Simulation summary

low quartz (silicon(IV) oxide), complex of a Ga substitutional on Si and a Na interstitial defect, charge +1, spin 1/2, about C1 symmetry, nucleus: O with 1 Si at 1.70 Å and 1 Ga at 1.97 Å, with the most spin / r2SCAN on HSE06 geometries (remark: HSE06, which gave the structure, may spread the hole too far; in a test radical the isotropic part was over 25% off the all-electron value) / isotropic part of the ¹⁷O hyperfine tensor: -84.5 MHz / uniaxial hyperfine constant b of the oxygen-17 nucleus (A∥ = a + 2b): -108 MHz
elemental silicon-I, complex of As at a substitutional site and a Cl interstitial defect, net spin 0 μB at charge +2 and 1 μB at charge +1 / DD-r2SCAN (remark: one charge is never the lowest (negative U); the pair isn't bound at some charges; such values missed their lab check) / emission FWHM at 0 K for electron capture in charge state +2: 0.11 eV / free-to-bound emission linewidth at 0 K (hole capture in charge state +1): 0.19 eV
amorphous InGaZnO4 of low density (4.75 g/cm³), In atom (bonded to 5 O; 2.79 Å from the defect) at two interstitial H from a split H2 (charge 0; as one H on metal and a hydroxyl; the metals nearest to either H are In at 1.7 Å, Zn at 2.4 Å, Zn at 2.4 Å, In at 2.8 Å and Zn at 3.4 Å) / r2SCAN (remark: such values missed their lab check, which had only other elements; a learned potential made the glass; the structure isn't a minimum in HSE06) / ¹¹⁵In quadrupolar coupling constant C_Q: -240 MHz / quadrupole asymmetry parameter η: 0.64
glassy Ga₂O₃, Ga atom (neighbours O at 1.82, 1.86, 1.86 and 1.87 Å; nearest metal Ga at 3.11 Å; 4.95 Å from the defect) at an O vacancy with one H 2.1 Å away (charge 0; as H on metal; the missing O was bonded to 3 Ga; the metals nearest to the vacant site are Ga at 1.1 Å, Ga at 1.8 Å, Ga at 3.0 Å, Ga at 3.5 Å and Ga at 3.7 Å) / r2SCAN (remark: a learned potential made the glass; this form is never the stable one in HSE06) / s contribution to the local spin moment in the PAW sphere: 0.001 electrons / p contribution to the atom's net spin in its projector augmented-wave (PAW) sphere: 0.001 electrons / d-orbital spin population in the atom's PAW sphere: 0.000 electrons
a-InGaO (In:Ga = 1:5), O atom (bonded to 3 Ga at 1.84 to 2.03 Å) (the lower in coupling of 2 such), defect-free, quenched sample 3 / r2SCAN with semicore states (remark: such values missed their lab check; a learned potential made the glass) / ¹⁷O quadrupole coupling constant (C_Q): 4.64 MHz
hafnium zirconate (HfZrO₄) (#7), O interstitial, net spin 0 μB at charge 0 and 1 μB at charge -1 / DD-r2SCAN (remark: a lower electronic state was found; one charge is never the lowest (negative U); the host also self-traps holes; such barriers missed their lab check, and real ones can be far lower) / classical hole capture barrier at charge -1 from the configuration coordinate diagram: 0.01 eV
reaction Mo(CH2CHCH2)Cp(CO)2* → Mo(CH2CHCH)Cp(CO)2* + H* on Mo(110) precovered with 11.4 O per nm², 1.75 nm² cell / RPBE//rev-vdW-DF2 (remark: the layer rearranges into a higher form than its reference, and a lower one may exist; the layer has a lower arrangement that the search missed; the reactant is unbound in this method, so this means little) / barrier height from the adsorbed reactant to the transition state: 0.33 eV
interstitial O near the interface of SiO2 on 4H-SiC(11-20), 3.5 Å into the amorphous SiO2 from interface 1, bonded to 1 O + 1 Si at charge +1, bonded to 2 Si at charge -2 / HSE06 (remark: one site in one model; not converged with the cell's size; its depth differs with its charge; this method missed its lab check) / trap energy ET − EV for the 0/-2 transition, with EV of 4H-SiC: 1.08 eV / EC − E(0/-2) for 4H-SiC: 2.06 eV / 0/-2 trap level above the valence band edge of amorphous SiO₂: 3.41 eV / CTL (0/-2) depth below the a-SiO₂ CBM: 4.07 eV
Σ3 (11-1)/(-1-15)[1-10] asymmetric tilt grain boundary in fcc Cu, pulled along its normal at 0 K with the lateral lattice held, 39-site bicrystal 2.5 Å across at its narrowest with boundaries 14 Å apart, 450 eV cutoff, strain counted from the clean bicrystal's length, tension positive / PBEsol (remark: a rearranged structure's, as it has already given way in part) / normal stress σ at a strain of 12%: 16.7 GPa / normal stress σ at a strain of 15%: 19.0 GPa / normal stress σ at a strain of 15.75%: 19.4 GPa / normal stress σ at a strain of 16.5%: 15.4 GPa
wurtzite zinc monoxide, Re substitutional on Zn, in its lowest form at each charge / HSE06 (remark: not checked against measurements) / hydrostatic strain-induced shift in formation energy for charge state q = +2 at ΔV/V = -1.5%, with EF at the valence band maximum: 163 meV / hydrostatic strain-induced shift in formation energy for charge state q = +2 at ΔV/V = +1.5%, with EF at the valence band maximum: -163 meV / strain-induced shift in formation energy under -2% in-plane biaxial strain on (001), q = +2, EF = E_VBM: 399 meV / strain-induced shift in formation energy under +2% in-plane biaxial strain on (001), q = +2, EF = E_VBM: -414 meV / E_form(ε = -1%) − E_form(ε = 0), uniaxial σ ∥ [100], q = +2, EF = EV, lowest-energy orientation: 42 meV / E_form(ε = +1%) − E_form(ε = 0), uniaxial σ ∥ [100], q = +2, EF = EV, lowest-energy orientation: -51 meV
As-vacancy–2H complex near the Al₂O₃/In₀.₅Ga₀.₅As(001) interface, In₀.₅Ga₀.₅As cation-terminated, 2.0 Å into the In0.5Ga0.5As from interface 1, the upper cation-terminated (001) face of In0.5Ga0.5As against Al2O3 / HSE06 (remark: one site in one model; this method missed its lab check) / isotropic In-115 hyperfine coupling constant of the atom with the largest spin density, charge state 0: 9295.4 MHz
Al₄Sb₃As (#215), Zr substitutional on Al, an ordered alloy, in the growth that favours it most, with chemical potentials relative to the elements of -1.66 eV for Zr and -0.15 eV for Al / r2SCAN+rVV10 with HSE06 band edges + a polaron self-interaction correction (remark: not checked against measurements) / defect formation energy at the valence band maximum (q = 0): 2.60 eV